Calculated properties

- (110)-oriented Ca₃BN₃ surface in P4/mmm, 12.6 Å thin film: optB88-vdW CBM depth below vacuum 1.77 eV
- (001)-oriented rutile HfO₂ surface, 19.4 Å thin film: DFT-PBE CBM depth below vacuum 2.03 eV; vs observed: HfO2 (phase not stated): electron affinity = 2.5 eV
- Al2GeSiO7 in Cm, (010) surface, 7.8 Å film: DFT (LDA) CBM depth below vacuum 4.79 eV
- (111)-oriented vacancy-ordered double perovskite SnCs₂Cl₆ surface in Fm3̄m, 12.4 Å thin film: revTPSS CBM depth below vacuum 3.73 eV
- ordered In₀.₅Ga₀.₅Se in P3̄m1, isolated sheet, thickness of 2 layers: rev-vdW-DF2 CBM depth below vacuum 4.74 eV
- ordered In₀.₅Ga₀.₅S in R3m, isolated sheet, thickness of 2 layers: PBE+D3(BJ) (remark: doubtful) CBM depth below vacuum 4.84 eV
- (010)-oriented ordered Hf₀.₅Zr₀.₅O₂ surface in Pc, 5.0 Å thin film: DFT-PBEsol CBM depth below vacuum 3.80 eV
- (110)-oriented beta-Y₂Si₂O₇ surface in C2/m, 5.4 Å thin film: DFT-PBE CBM depth below vacuum 2.47 eV